Crystal & System & Theory & Remark & Stable charge across the gap of Ge [e] \\
\hline
Ge dangling bond (backed by two Ge and one O) with P in place of the Ge near the interface of Al2O3 on Ge(001) & 0.2 Å from the bottom Al$_2$O$_3$/Ge(001) interface (interface 2), on the Ge side & r2SCAN & one site in one model; shallow levels aren't counted & 0.00 \\
V_O near the GeO$_2$/Ge(001) interface & site in the amorphous GeO$_2$ film, 3.5 Å off interface 2, CN = 2 (Ge) & HSE06 & one site in one model; shallow levels aren't counted & 0.00 \\
a Ge dangling bond (backed by two Ge and one O) with added F near the interface of HfO2 on Ge(001) & 0.3 Å into the Ge from interface 2, the lower (001) face of Ge against HfO2 & HISS & one site in one model; shallow levels aren't counted; a lower structure may be missing & 0.00 \\
Si dangling bond (backed by two O and one Ge) with added OH near the interface of SiO2 on Ge(001) & 1.1 Å into the a-SiO$_2$ from interface 2 & HISS & one site in one model; shallow levels aren't counted; a lower structure may be missing & 0.00 \\
interstitial H near the interface of pseudomorphic Ge on Si(001) & 2.7 Å into the Si from interface 1, bonded to 1 Ge + 1 Si at charge +1, bonded to 1 Si at charge -1 & HSE06 & one site in one model; shallow levels aren't counted & -1 \\